[r2SCAN] CdBr₂ (cadmium bromide), freestanding sheet, +2% uniaxial strain in its plane, at right angles to a shortest lattice vector: lowest optical phonon at the zone centre (negative if imaginary) = 73.87 cm⁻¹
[PBEsol] Al₃In₂PAs₄ (Imm2): lowest optical phonon at the zone centre (negative if imaginary) = 47.62 cm⁻¹
[PET-OMAD-S+D3(BJ) (machine-learned potential)] Bi₃Mg₄Rb (P4/mmm): lowest optical phonon at the zone centre (negative if imaginary) = 46.12 cm⁻¹
[SevenNet-l3i5 (machine-learned potential)] Ba2CuO2F2 (I4/mmm): lowest optical phonon at the zone centre (negative if imaginary) = 81.65 cm⁻¹
[r2SCAN] Sc5PdSi4 (P4/mmm) (remark: doubtful: the cell's symmetry or starting geometry may have kept it from a lower structure): lowest optical phonon at the zone centre (negative if imaginary) = -26.96 cm⁻¹
[PET-OMAD-S (machine-learned potential)] Pd₂ZrMg (Cmmm): lowest optical phonon at the zone centre (negative if imaginary) = 54.36 cm⁻¹
[PBEsol] Au₄Rh (Immm): lowest optical phonon at the zone centre (negative if imaginary) = 54.78 cm⁻¹
[PBEsol] TaZr₄C₅ (I4/m): lowest optical phonon at the zone centre (negative if imaginary) = 152.7 cm⁻¹
[MACE-MPA-0 (machine-learned potential)] PtSnVTe₆ (Cm): lowest optical phonon at the zone centre (negative if imaginary) = 38.94 cm⁻¹
[PET-OMat-S (machine-learned potential)] Ga₂Sn₄S (C2/m): lowest optical phonon at the zone centre (negative if imaginary) = 35.45 cm⁻¹
[r²SCAN+rVV10] Hf2MnFeIr2Al2 (P-4m2) (remark: doubtful): lowest optical phonon at the zone centre (negative if imaginary) = 87.94 cm⁻¹
[PET-OMat-S (machine-learned potential)] BiInCuNi₃ (P6̄m2): lowest optical phonon at the zone centre (negative if imaginary) = -44.30 cm⁻¹
[MACE-MPA-0 (machine-learned potential)] FeNi2 (P-3m1): lowest optical phonon at the zone centre (negative if imaginary) = 112.0 cm⁻¹
[MACE-MPA-0+D3(BJ) (machine-learned potential)] CuV₂O₆ (copper metavanadate) (Amm2): lowest optical phonon at the zone centre (negative if imaginary) = 50.07 cm⁻¹
[PBEsol] SnAuSc (Pnma): lowest optical phonon at the zone centre (negative if imaginary) = 27.20 cm⁻¹
[r²SCAN+D3(BJ)] C₈H₈BrNO₂ (P2₁), at 2 GPa: lowest optical phonon at the zone centre (negative if imaginary) = 36.16 cm⁻¹
[PET-OMAD-S+D3(BJ) (machine-learned potential)] C10H6O6 (C2/c), at 4.5 GPa: lowest optical phonon at the zone centre (negative if imaginary) = 79.25 cm⁻¹
[PET-MAD-S 1.6 (machine-learned potential)] Pt₂SbN₃ (P2₁) (remark: doubtful: it relaxed to a cell whose proportions differ from the given one's by over 8%): lowest optical phonon at the zone centre (negative if imaginary) = 46.17 cm⁻¹
[PET-OMat-S (machine-learned potential)] SnBe₂SiPAs₃ (P1): lowest optical phonon at the zone centre (negative if imaginary) = 100.6 cm⁻¹
[SevenNet-0 (machine-learned potential)] Mo10CuNiAl4 (I-42m): lowest optical phonon at the zone centre (negative if imaginary) = 73.50 cm⁻¹
[SevenNet-0 (machine-learned potential)] Tl2TeO4 (I4/mmm) (remark: doubtful: it relaxed to a cell whose proportions differ from the given one's by over 8%): lowest optical phonon at the zone centre (negative if imaginary) = 28.94 cm⁻¹
[PBEsol] Zr₃SiP (Cmcm): lowest optical phonon at the zone centre (negative if imaginary) = 89.10 cm⁻¹
[MACE-MPA-0 (machine-learned potential)] Bi₃Sr₇O₂ (I4/mmm): lowest optical phonon at the zone centre (negative if imaginary) = 31.49 cm⁻¹
[PBEsol] Fe₂Ba₂OSe₂Cl₂ (I4/mmm): lowest optical phonon at the zone centre (negative if imaginary) = 57.60 cm⁻¹